Computed values

Crystal; Symmetry; System; Functional; Remark; Result
sapphire (alumina); -; germanium dopant on an aluminum site paired with the aluminum vacancy (GeAl–VAl), charge +1, spin 3/2, about C3 symmetry, nucleus: O with 4 Al at 1.84 to 2.02 Å, 2.74 Å from the atom with the most spin, mean of 3 alike; DFT-HSE06; "a state with opposed spins is lower; the ground state is unsure"; "principal component of A(¹⁷O) with the smallest absolute value 0.04 MHz; ¹⁷O HFC principal value Aii (second largest in magnitude) 0.54 MHz; ¹⁷O principal hyperfine coupling constant (largest in magnitude) -3.14 MHz; core-polarisation term of the isotropic ¹⁷O HFCC 0.95 MHz"
Bi₂Ge₃Te₆; #160; r2SCAN structure; r2SCAN + Boltzmann transport with a constant mean free path; "not checked against measurements; without dispersion, so weakly bound layers or chains may lie too far apart; its Fermi surface is small, so slight doping could change this greatly; it has a gap, or nearly one, in some functional, so may be no metal"; "[ρ(B) − ρ(0)]/ρ(0) (orbital, B ⊥ J, mean of three axes, Bλ = 100 T nm) 6.1 %; [ρ(B) − ρ(0)]/ρ(0) (orbital, B ⊥ J, mean of three axes, Bλ = 1000 T nm) 140 %; orbital Δρ/ρ (B ∥ I, three-axis average, Bℓ = 100 T nm) 2.0 %; orbital Δρ/ρ (B ∥ I, three-axis average, Bℓ = 1000 T nm) 28 %"
aqueous cleavage of the Si-Br bond of Si(SiH3)3-Br (a cluster model of silicon after a halogen's etch) by HO2⁻ (keeping its O-O bond); -; 3 further explicit waters, etchant at 1 mol/L, associative path; ωB97M-V/C-PCM//B3LYP-D4; "this method missed its lab check; rough, as its top isn't a saddle"; "overall free-energy barrier ΔG‡ (25 °C, largest climb from the reactants or any earlier minimum) 27.5 kJ mol⁻¹; log10 of the Eyring rate constant per bond (s⁻¹) at 25 °C and 1 M etchant 8.0"
monoclinic hafnium oxide; -; silicon dopant on an oxygen site (SiO), on the 4e site with 3 Hf + 1 O neighbours at a mean 2.19 Å; DFT-r2SCAN; -; "number of unpaired electrons in the -4 charge state 0.0; on-site magnetic moment of Si in the -3 charge state, integrated over the PAW sphere -0.01 μ_B"